gadolinium metaborate (space group Cc, monoclinic) by HSE -> calculated electronic band gap 6.52 eV
TiNb3 (space group Immm) by r²SCAN -> ρ(300 K) for 8 nm × 8 nm wire from r2SCAN 39.7 μΩ cm
Ni2WHfB2 (space group Pmn21, orthorhombic) by r²SCAN -> bulk elastic modulus 273 GPa
GdFeNi4 (space group P6/mmm) by r²SCAN -> ΔEf -0.25 eV atom⁻¹
scandium aluminate (space group Pna21, orthorhombic) by HSE -> lattice contribution to the thermal conductivity at 300 K, maximum over all directions (Boltzmann transport, HSE06) 6.13 W/mK
Fe2YLuLi2H12 (space group I-42d, tetragonal), element: Li by r2SCAN, harmonic -> r2SCAN rms vibrational amplitude of Li per Cartesian direction at 298 K 0.142 Å
Ruddlesden-Popper Ti2Ca3O7 by HSEsol -> εs 60.9 [observed: static permittivity 55 (ceramic, 298 K, at 1 MHz)]
cubic Laves phase Fe2Y by phonons alone in PBEsol, with the spins held in order, at 300 K (remark: relaxed again to a volume 9% smaller than its try's) -> intrinsic (phonon-limited) resistivity ρ at 300 K 26.31 μΩ cm, electron mean free path due to electron-phonon scattering at 300 K 4.6 nm
Y3Ca2N4 (space group R-3m, rhombohedral), spin-orbit: if heavy by phonons alone in r2SCAN, at 300 K -> phonon contribution to the electrical resistivity at 300 K at the r2SCAN level, with any spin-orbit coupling (SOC) correction included 12.53 μΩ cm, r2SCAN electron mean free path at 300 K, including any spin-orbit correction 59.9 nm
rhombohedral perovskite NiLaO3, wavelength: 555, thickness: 200 by PBEsol, from the optical spectrum -> free-carrier plasma frequency ωp 3.63 eV
MoAlP (space group Fdd2) by HSE -> calculated electronic band gap 0.00 eV
CeCo4B4-type Rh4YB4, spin-orbit: if heavy by isotropic Eliashberg theory in r2SCAN -> isotropic Eliashberg Tc 13.1 K [observed: superconducting temperature 11.3 K (CeCo4B4 type)]
Ti5C4H (space group C2/m) by r2SCAN with the coupling to phonons -> r2SCAN electronic specific heat coefficient γ, including any spin-orbit correction 8.18 mJ/(mol K²)
Nb2ZrScN4 (space group R-3m, rhombohedral) by r²SCAN -> ρ_calc 7.05 g cm⁻³, energy relative to competing phases 124 meV per atom, energy of cohesion 6.85 eV atom⁻¹, electronic DOS g(EF) 0.33 per eV per atom
Al3AsSe2S (space group Cm), temperature: 300 by Boltzmann equation in PET-MAD, on a structure that the potential relaxed and DFT didn't -> mean phonon thermal conductivity κph at 300 K from the Peierls-Boltzmann equation with a learned interatomic potential 14.59 W/mK, lattice thermal conductivity along the most conductive direction at 300 K from the Boltzmann transport equation with a machine-learned potential 20.11 W/mK, LTC in the most thermally resistive direction at 300 K from the phonon Boltzmann equation with MLIP force constants 9.31 W/mK, highest-to-lowest directional ratio of lattice thermal conductivity κl at 300 K obtained by solving the BTE with a machine learning potential (MLP) 2.16, average lattice thermal conductivity without isotope scattering at 300 K from the Boltzmann transport equation with a machine-learned interatomic potential 15.19 W/mK, mean frequency-normalised phonon linewidth at 300 K from MLIP-based Boltzmann transport 0.65 %
HfN (space group P63/mmc), wavelength: 633, thickness: 10 by PBEsol, for the best-conducting or the mean polarisation -> lowest plasmon excitation energy (polarization-averaged or polarized along the best-conducting direction) 3.21 eV